Computed values

| Crystal | Case | Theory | Remark | Hf 4f7/2 binding energy (referenced to the vacuum level of the adsorbate-free surface, calibrated to one measured line) [eV] |
|---|---|---|---|---|
| monoclinic HfO2(-111) hydroxylated to 2.3 bridged and 2.3 terminal OH groups/nm² | surface Hf atom (bonded to 6 O, and to O of the adsorbate; 1.6 Å below the adsorbate-free surface's top heavy atom) beside the adsorbed product of the step O-Hf(C5H5)(NMe2)2* + H2O → O-Hf(C5H5)(NMe2)(OH)* + HNMe2 (earlier: HfCp(NMe2)3 binds at O-H and loses NMe2 as HNMe2), areal coverage of 0.76 per square nanometer | HSE06 ΔSCF on r2SCAN+rVV10 geometries | its lab check passed, but had no case like this; its calibration, in a metal, may not carry over; the product may have lower forms; less sure for a transition metal in a compound | 21.49 |